Calculated properties

BaBiO₂Cl (Cmcm); r2SCAN; volumetric mass density 6.22 g/cc; decomposition energy (negative if stable) -58 meV/atom; cohesive energy 4.50 eV atom⁻¹
Li2Cu2SiTe3Se (Pmn21); r2SCAN; volumetric mass density 5.01 g/cc; decomposition energy (negative if stable) 67 meV/atom; cohesive energy 3.28 eV atom⁻¹
Y₃O₄F (Cmc2₁); r2SCAN; volumetric mass density 4.31 g/cc; decomposition energy (negative if stable) 62 meV/atom; cohesive energy 7.01 eV atom⁻¹
Li₂Mg₅BeIn₂Te₁₀ (P1); r2SCAN+rVV10; volumetric mass density 4.31 g/cc; decomposition energy (negative if stable) 20 meV/atom; cohesive energy 3.17 eV atom⁻¹
ZrZn₃Al₂ (P4/mmm); r2SCAN; volumetric mass density 5.93 g/cc; decomposition energy (negative if stable) 37 meV/atom; cohesive energy 3.19 eV atom⁻¹; D(EF) 0.26 per eV per atom
LiNiAlBr₆ (C2); r2SCAN; volumetric mass density 4.11 g/cc; decomposition energy (negative if stable) 26 meV/atom; cohesive energy 3.16 eV atom⁻¹
Na₉W₃SbS₁₆ (P-4); r2SCAN; volumetric mass density 3.08 g/cc; decomposition energy (negative if stable) 9 meV/atom; cohesive energy 3.84 eV atom⁻¹
PbBiCuO₂S (P4/nmm); rev-vdW-DF2; volumetric mass density 8.52 g/cc; decomposition energy (negative if stable) 18 meV/atom
ZnV₇O₁₆ (Pm); r2SCAN; volumetric mass density 4.13 g/cc; decomposition energy (negative if stable) 34 meV/atom; cohesive energy 5.81 eV atom⁻¹; D(EF) 0.13 per eV per atom
La₃Pt₈Bi (R3m); r2SCAN; volumetric mass density 15.10 g/cc; decomposition energy (negative if stable) 50 meV/atom; cohesive energy 5.91 eV atom⁻¹; D(EF) 0.50 per eV per atom
Mg₂RhCuSb₂ (P-4m2); r2SCAN+rVV10; volumetric mass density 6.48 g/cc; cohesive energy 3.64 eV atom⁻¹; D(EF) 0.352 per eV per atom
InNb₃O₈ (P2₁/m); r2SCAN; volumetric mass density 4.55 g/cc; decomposition energy (negative if stable) 33 meV/atom; cohesive energy 6.34 eV atom⁻¹
La₂N₃H₃ (P-1); r2SCAN; volumetric mass density 4.63 g/cc; decomposition energy (negative if stable) -31 meV/atom; cohesive energy 4.64 eV atom⁻¹
CdAs₂O₆ (P-31m); r2SCAN; volumetric mass density 5.97 g/cc; decomposition energy (negative if stable) -65 meV/atom; cohesive energy 4.06 eV atom⁻¹
SrNb2O3 (I4/mmm); r2SCAN; volumetric mass density 6.26 g/cc; decomposition energy (negative if stable) 72 meV/atom; cohesive energy 6.37 eV atom⁻¹; D(EF) 0.35 per eV per atom
Mn2Co4AlSb (I41/amd); r2SCAN; volumetric mass density 8.34 g/cc; decomposition energy (negative if stable) -15 meV/atom; cohesive energy 4.22 eV atom⁻¹; D(EF) 0.30 per eV per atom
TaMo₂N₄ (Pmma); r2SCAN; volumetric mass density 9.18 g/cc; cohesive energy 6.21 eV atom⁻¹; D(EF) 0.174 per eV per atom
Mg₃₅Mn₄GeO₄₀ (Cm); r2SCAN+U; volumetric mass density 3.86 g/cc; decomposition energy (negative if stable) 39 meV/atom
In₇AlAs₈ (C2); r2SCAN+rVV10; volumetric mass density 5.43 g/cc; decomposition energy (negative if stable) 2 meV/atom; cohesive energy 3.31 eV atom⁻¹
AgHg (Pmma); r2SCAN; volumetric mass density 13.07 g/cc; decomposition energy (negative if stable) 48 meV/atom; cohesive energy 1.62 eV atom⁻¹; D(EF) 0.30 per eV per atom
VCo₃ (Pm-3m); r2SCAN; volumetric mass density 8.73 g/cc; decomposition energy (negative if stable) 42 meV/atom; cohesive energy 4.75 eV atom⁻¹; D(EF) 0.66 per eV per atom
La2WMoO6 (P21/c); r2SCAN+U; volumetric mass density 8.05 g/cc; decomposition energy (negative if stable) 87 meV/atom
Ba₂Os₂Cu₄P₅ (I4/mmm); r2SCAN; volumetric mass density 7.39 g/cc; cohesive energy 4.65 eV atom⁻¹; D(EF) 0.486 per eV per atom
CaLaCo₂N₂ (P-4m2); r2SCAN; volumetric mass density 5.75 g/cc; cohesive energy 4.94 eV atom⁻¹; D(EF) 0.507 per eV per atom